crystal; case; functional; remark; result
bare rutile TiO2(110); ordered monolayer of the thiol C12H26S (R-SH → RS* + H*, R = dodecyl, H* on a surface anion), 2-molecule cell, 5.23 molecules/nm²; rev-vdW-DF2; "not checked against measurements; sensitive to the slab's thickness; not every molecule is bonded to the surface; protons moved, so the layer isn't quite the equation's product"; "SAM formation energy per molecule vs the unfunctionalized surface and gas-phase precursor (negative if exothermic) -1.55 eV; ΔE_rxn per unit area (vs uncoated surface + gas, negative if exothermic) -8.1 eV/nm²"
adsorbate-free monoclinic HfO₂(1̄11) surface; ordered monolayer of the phosphonic acid C4H11O3P (R-PO(OH)2 → RPO3H* + H*, R = butyl, H* on a surface anion), 1-molecule cell, 2.29 molecules/nm²; rev-vdW-DF2; "not checked against measurements; protons moved, so the layer isn't quite the equation's product"; "SAM formation energy per molecule vs the unfunctionalized surface and gas-phase precursor (negative if exothermic) -3.85 eV; ΔE_rxn per unit area (vs uncoated surface + gas, negative if exothermic) -8.8 eV/nm²"
Ta(110) (clean surface); ordered monolayer of the phosphonic acid C10H6F17O3P (R-PO(OH)2 → RPO3H* + ½ H2, R = 1H,1H,2H,2H-perfluorodecyl), 2-molecule cell, 3.72 molecules/nm²; optB88-vdW on rev-vdW-DF2 geometries; not checked against measurements; SAM formation energy per molecule vs the unfunctionalized surface and gas-phase precursor (negative if exothermic) -4.14 eV
bare Mo(110); ordered monolayer of the carboxylic acid C5H10O2 (R-COOH → RCOO* + ½ H2, R = butyl), 4.77 molecules per nm², 1 per cell; BEEF-vdW on rev-vdW-DF2 geometries; "not checked against measurements; a carboxylate has bent over, and binds through its carbon too"; SAM formation energy per molecule vs the unfunctionalized surface and gas-phase precursor (negative if exothermic) -1.88 eV
Cu(111) (clean surface); ordered monolayer of the carboxylic acid C5H10O2 (R-COOH → RCOO* + ½ H2, R = butyl), 1-molecule cell, 4.55 molecules/nm²; rev-vdW-DF2; not checked against measurements; "SAM formation energy per molecule vs the unfunctionalized surface and gas-phase precursor (negative if exothermic) -0.89 eV; ΔE_rxn per unit area (vs uncoated surface + gas, negative if exothermic) -4.0 eV/nm²; bare-substrate work function 5.07 eV"
bare W(110); ordered monolayer of the phosphonic acid C12H27O3P (R-PO(OH)2 → RPO3* + H2, R = dodecyl), 3.54 molecules per nm², 1 per cell; optB88-vdW on rev-vdW-DF2 geometries; not checked against measurements; SAM formation energy per molecule vs the unfunctionalized surface and gas-phase precursor (negative if exothermic) -4.76 eV
Co(0001) (clean surface); ordered monolayer of the amine C8H19N (R-NH2 → RNH2*, R = octyl), 1-molecule cell, 3.81 molecules/nm²; r2SCAN+rVV10 on rev-vdW-DF2 geometries; not checked against measurements; "SAM formation energy per molecule vs the unfunctionalized surface and gas-phase precursor (negative if exothermic) -1.51 eV; bare-substrate work function 5.11 eV"
bare monoclinic ZrO2(-111); ordered monolayer of the thiol C11H24S (R-SH → RS* + H*, R = undecyl, H* on a surface anion), 4.51 molecules per nm², 2 per cell; optB88-vdW on rev-vdW-DF2 geometries; "not checked against measurements; protons moved, so the layer isn't quite the equation's product"; SAM formation energy per molecule vs the unfunctionalized surface and gas-phase precursor (negative if exothermic) -2.38 eV
clean Cu₂O(111); ordered monolayer of the carboxylic acid C11H5F17O2 (R-COOH → RCOO* + H*, R = 1H,1H,2H,2H-perfluorodecyl, H* on a surface anion), 1-molecule cell, 3.23 molecules/nm²; optB88-vdW on rev-vdW-DF2 geometries; "not checked against measurements; a non-stoichiometric surface may be more stable; includes a rearrangement of the surface"; SAM formation energy per molecule vs the unfunctionalized surface and gas-phase precursor (negative if exothermic) -2.80 eV
hydroxylated α-Al2O3(0001), with 15.3 bridging OH per nm²; ordered monolayer of the aminosilane C16H21NSi (O-H* + R-SiMe2(NMe2) → O-SiMe2R* + HNMe2, R = biphenyl-4-yl), 2.56 molecules per nm², 2 per cell; rev-vdW-DF2; not checked against measurements; "SAM formation energy per molecule vs the unfunctionalized surface and gas-phase precursor (negative if exothermic) -0.66 eV; ΔE_rxn per unit area (vs uncoated surface + gas, negative if exothermic) -1.7 eV/nm²"
Ru(0001) (clean surface); ordered monolayer of the thiol C2H6S (R-SH → RS* + ½ H2, R = ethyl), 1-molecule cell, 5.29 molecules/nm²; BEEF-vdW on rev-vdW-DF2 geometries; not checked against measurements; "SAM formation energy per molecule vs the unfunctionalized surface and gas-phase precursor (negative if exothermic) -1.81 eV; bare-substrate work function 5.23 eV"
clean TiN(100); ordered monolayer of the phosphonic acid C18H39O3P (R-PO(OH)2 → RPO3* + H2, R = octadecyl), 2-molecule cell, 4.48 molecules/nm²; optB88-vdW on rev-vdW-DF2 geometries; "not checked against measurements; includes a rearrangement of the surface"; SAM formation energy per molecule vs the unfunctionalized surface and gas-phase precursor (negative if exothermic) -4.89 eV